Computed values

| compound | symmetry | system | theory | remark | result | measured |
|---|---|---|---|---|---|---|
| ordered Cd0.8Zn0.2Se0.8Te0.2 | Cm | V_Se^{0} (site 3 of 4), 30-atom supercell, referenced to the pure elements | MS2 | doubtful: it includes the strain energy of another functional's geometry | formation energy 3.1 eV | - |
| rock salt silver chloride | Fm-3m | (001) facet, 5.5 Å slab | PBE0@PBE | - | electron affinity 3.7 eV | AgCl (Fm-3m): electron affinity 3 eV |
| MgYAg | P-62m | - | r²SCAN | - | formation energy -0.3 eV per atom | - |
| ordered In0.5Ga0.5Se0.75Te0.25 | P3m1 | Sn_Ga (site 2 of 2), 1 out of 8 | PBE+D3(BJ) | doubtful: the moment doesn't fit the electron count, so bands are partly filled on this k-mesh | computed gap between filled and empty levels 0.000 eV | - |
| Co2AgCu4 | C2/m | - | vdW-DF-C09 | doubtful: it includes the strain energy of another functional's geometry | formation energy 0.2 eV per atom | - |
| SrCuO2 | Cmcm | neutral O vacancy (6-fold site), 32-atom cell | PBE | - | density of states within about 0.4 eV of the Fermi level 0.220 states/eV per atom | - |
| TiNbGe2Si2 | C2 | (100) facet, 8.6 Å slab | PBE | - | mean distance to the nearest neighbour 2.595 Å; distance between the film's outermost nuclei 7.030 Å; shortest distance between two atoms 2.563 Å | - |
| BaPtP | P213 | neutral Ba vacancy, 24-atom cell, from the pure elements | LDA | - | formation energy 3.1 eV | - |
| Na2CoGaO4 | C2/m | (010) surface, 5.9 Å film | r2SCAN+rVV10 | - | ionization energy 4.1 eV | - |
| Ti3O2 | R-3c | (10-11) facet, 4.2 Å slab | MACE-MPA-0 (machine-learned potential) | - | surface energy 1.6 J/m² | - |
| ordered PtS0.5SeTe0.5 | P3m1 | V_Pt^{0} (next to 6 Se), periodic cell with 24 atoms | PBE+D3(BJ) | doubtful: it relaxed to a cell whose proportions differ from the given one's by over 8% | density of states within about 0.4 eV of the Fermi level 0.333 states/eV per atom | - |
| InS (indium monosulfide) | P63/mmc | Cd_In, 1 out of 16 | PBE+D3(BJ) | - | substitution energy 0.9 eV | - |
| BaSrCaMoO6 | F-43m | - | PET-OMAD-S (machine-learned potential) | - | volume 14 Å³ per atom | - |
| CrB-type YGe | Cmcm | (010) facet, 10.8 Å slab | PBE | - | work function 2.6 eV | - |
| Ge4Si | C2/m | (100) surface, 11.5 Å film, hydrogen-capped | PBEsol | - | distance between the film's outermost nuclei other than H 10.30 Å; shortest distance between two atoms other than H 2.350 Å | - |
| TiSiO4 (titanium orthosilicate) | Pmc21 | (010) facet, 15.3 Å slab | r²SCAN | - | computed band gap 3.5 eV | - |
| In2GaAs2Sb | P3m1 | (11-20) facet, 8.6 Å slab | PBEsol | - | electron affinity 4.0 eV | - |
| ScBr2Cl | Pm | - | PBEsol | - | formation energy -1.9 eV per atom | - |
| Cu2Al3 | P-3m1 | - | r²SCAN | - | density of states within about 0.4 eV of the Fermi level 0.232 states/eV per atom | - |
| SnSSe | P2/m | atomically thin sheet, 2 ML | PBE+D3(BJ) | - | electron affinity 5.3 eV | - |
| NaCl-type silver iodide | - | (110) facet, 6.3 Å slab | PBEsol | - | mean distance to the nearest neighbour 2.922 Å; distance between the film's outermost nuclei 4.269 Å; shortest distance between two atoms 2.846 Å | - |
| ScAl3O6 | P-3m1 | Sn_Al (6-fold site), Sn doping level: 16.7% | PBEsol | - | lattice constant a 3.185 Å; lattice constant c 11.78 Å; mean distance from the doped site to its 6 nearest neighbours 2.228 Å; change in volume per atom 6.314 % | - |
| ordered Mg0.5Zn0.5SnO3 | R3 | - | MACE-MPA-0 (machine-learned potential) | - | shear modulus (Hill average) 57.73 GPa; Young's modulus (Hill average) 153.1 GPa; elastic constant C11 269.2 GPa; elastic constant C12 125.2 GPa; elastic constant C13 84.10 GPa; elastic constant C33 215.7 GPa | - |
| RuRhAgAl | F-43m | - | PET-OMat-S (machine-learned potential) | - | longitudinal speed of sound in a polycrystal 5.035 km/s; transverse speed of sound in a polycrystal 2.284 km/s; elastic Debye temperature 312.4 K | - |